Simulation summary

compound	space group	case	method	result
barium strontium gallium fluoride BaSrGa$_2$F$_{10}$	#5	-	HSE	calculated E$_g$ (direct) 8.236 eV
C7H5P	Pc	-	TASK	calculated E$_g$ (direct) 3.811 eV
tetragonal TaCdNO2	P4mm	-	r²SCAN	calculated E$_g$ (direct) 1.483 eV
double perovskite NbCoSr$_2$O$_6$	#225	-	CAM-B3LYP	calculated E$_g$ (direct) 6.866 eV
C$_{20}$H$_{16}$Cl$_4$Cu$_4$As$_4$	#2	-	DD-RSH-CAM	calculated E$_g$ (direct) 3.060 eV
barium zinc selenide Ba$_3$ZnSe$_4$	#167	under uniaxial strain of +0.8% in the [0001] direction	HSE	calculated E$_g$ (direct) 2.769 eV; 50th-percentile optical transition energy 6.513 eV
C4H11NO2Se	Pmn21	on the lattice of C4H11NO2S	evGW@r2SCAN	calculated E$_g$ (direct) 8.012 eV
magnesium cadmium mercury sulfide Mg$_4$CdHgS$_6$	#10	-	SCAN0	calculated E$_g$ (direct) 2.973 eV
indium orthoniobate	#13	under uniaxial strain of -1.6% in the [100] direction	HSE	calculated E$_g$ (direct) 4.941 eV
InSbF$_6$	#12	+3% uniaxial deformation along [100], cell otherwise fixed	LDA	calculated E$_g$ (direct) 3.317 eV
Hf$_2$GeSiO$_8$	#115	(001)-plane biaxial strain: +1.5%, cell clamped out of plane	HSE06@PBE	calculated E$_g$ (direct) 4.643 eV
AuS2Cl	C2221	-1% uniaxial strain along [100]	HSE06+D3	calculated E$_g$ (direct) 1.883 eV; 50th-percentile optical transition energy 3.245 eV; E$_{strain}$ 0.882 meV per atom; uniaxial tensile stress (negative in compression) -1.071 GPa